## Ca4AsCl5 (C2/m)
HSE06 results
calculated E$_g$ (direct): 2.59 eV

## lead metagermanate (PbGeO$_3$) (R$\bar{3}$)
r2SCAN+rVV10, averaged at 300 K results
⟨m$_h$*⟩: 0.99 mₑ

## PdTi (P4/mmm)
r2SCAN+rVV10 results
E$_{form}$: -0.5 eV/atom

## MnP-type nickel germanide(011)
RPBE results
adsorption energy of atomic hydrogen at the GGA-RPBE level: -0.01 eV
adsorption energy of atomic oxygen at the GGA-RPBE level: 0.78 eV
RPBE adsorption energy difference E$_{ads}$(H) − E$_{ads}$(O): -0.78 eV

## NbAsSe$_2$(0001) (R$\bar{3}$m)
r2SCAN results
specific surface energy: 0.0 J/m2

## Si: the Si(001) surface with 1 B, 1 Ge and 1 Si added, structure fe5ebf
r2SCAN results
energy change from the start: -2.12 eV

## HfO2: monoclinic HfO2 with 3 O added, in charge state −2, structure f79f4e
r2SCAN results
energy change from the start: -0.34 eV

## ruthenium monoboride (RuB) (P6$_3$/mmc)
PBE results
E$_{form}$: -0.2 eV/atom

## Be-doped GaP (10^17.3 cm⁻³) grown at 750 °C with an anion share of 0.45
HSE (33% exact exchange) defect energies in mass action results
remark: an upper limit
log₁₀ of the concentration of compensating charges in cm⁻³: 12

## SrCCl (P$\bar{3}$m1)
r2SCAN+rVV10 results
E$_{form}$: -0.9 eV/atom

## antifluorite beryllium carbide
the RPA on a surface (on PBE's orbitals, with r2SCAN+rVV10's relaxation) results
E$_{surf}$ (RPA): 1.65 J/m2

## ZrLaAs (P4/nmm)
PBE results
mass density: 6.75 g cm⁻³
energy relative to the most stable decomposition products: 57 meV atom⁻¹
cohesion energy: 5.45 eV/atom
density of states at the Fermi level: 0.81 per eV per atom

## Al$_4$ThPr$_2$ (Immm)
r2SCAN results
E$_{form}$: -0.5 eV/atom

## YAgS2 (I41md)
r2SCAN+rVV10 results
mass density: 5.01 g cm⁻³
energy relative to the most stable decomposition products: 20 meV atom⁻¹
cohesion energy: 4.97 eV/atom

## Mg2Au (Pnma), (012) surface
r2SCAN results
work function φ: 3.7 eV

## Tl$_3$AsSe$_4$ (I$\bar{4}$3m)
r2SCAN results
E$_{form}$: -0.3 eV/atom

## Sn$_3$Te$_4$ (R$\bar{3}$m)
r2SCAN+rVV10 results
mass density: 6.45 g cm⁻³
energy relative to the most stable decomposition products: 0 meV atom⁻¹
cohesion energy: 3.13 eV/atom
density of states at the Fermi level: 0.45 per eV per atom

## VTaO$_5$ (Pnma)
r2SCAN results
net magnetization: 0.0 μB/atom

## Ba2Y4Rh11 (P-3m1)
PBE results
calculated electronic band gap: 0.0 eV

## Ni3Pd2Sb6 (P-3m1)
r2SCAN results
E$_{form}$: -0.3 eV/atom

## TlCsF$_2$(110) (P2$_1$/m)
r2SCAN+rVV10 results
remark: perhaps lowered by a distortion
specific surface energy: 0.3 J/m2

## Co$_2$LiSi$_2$ (I4/mmm), hydrogen interstitial (H$_{\mathrm{i}}$)
r2SCAN results
H binding energy (one added atom): -0.20 eV
ΔV$_{rel}$(H_i): 1.5 Å^3
change in total magnetic moment of the cell on adding one H atom: 0.00 Bohr magnetons

## Cu with 0.105% B, 120 nm grains and Σ5(310) boundaries
PBE segregation energy in McLean's isotherm results
residual solute content in the grains: 0.009 at%

## scandium oxyfluoride (ScOF) (Fddd)
r2SCAN results
modulus of rigidity (G): 74.7 GPa
elastic modulus: 195 GPa